DFT results

Compound, Case, Method, Remark, Bond dissociation energy at 0 K [eV]
the gas-phase dissociation SiH3(OH) → SiH2(OH) + H, -, CCSD(T)//ωB97X-D3(BJ), not checked against measurements, 3.95
the gas-phase dissociation InS → In + S, -, B2GP-PLYP-D3(BJ)//ωB97X-D3(BJ), not checked against measurements, 3.04
cleavage of the NO2–OH bond in gas-phase HNO3, parent molecule: nitric acid, r2SCAN-D4//ωB97X-D3(BJ), not checked against measurements, 2.02
gas-phase dissociation SnH2(NMe2) → SnH2 + NMe2, -, ωB97M-V//ωB97X-D3(BJ), not checked against measurements, 1.55
the gas-phase dissociation SnCl2(OH) → SnCl(OH) + Cl, -, ωB97M-V//ωB97X-D3(BJ), not checked against measurements, 1.77
the gas-phase dissociation WCl4Br → WCl4 + Br, -, PBE0-D3(BJ)//ωB97X-D3(BJ), not checked against measurements, 2.18
gas-phase dissociation B(OMe) → B + OCH3, -, B2GP-PLYP-D3(BJ)//ωB97X-D3(BJ), not checked against measurements, 6.22
loss of one Au atom from Au(PH3) to give PH3 in the gas phase, -, CCSD(T)//ωB97X-D3(BJ), not checked against measurements, 0.86
dissociation of CF2ClBr into CF2Br and Cl in the gas phase, -, PBE0-D3(BJ)//ωB97X-D3(BJ), not checked against measurements, 3.34
dissociation of AlFI into AlI and F in the gas phase, -, ωB97M-V//ωB97X-D3(BJ), not checked against measurements, 4.53
gas-phase dissociation Ru(chd)(CO)3 → Ru(CO)3 + chd, "chd: 1,3-cyclohexadiene", PBE0-D3(BJ)//ωB97X-D3(BJ), not checked against measurements, 2.77
the gas-phase dissociation CuCp(C2Me2) → Cu(C2Me2) + Cp, C2Me2: 2-butyne, B2GP-PLYP-D3(BJ)//ωB97X-D3(BJ), not checked against measurements, 3.75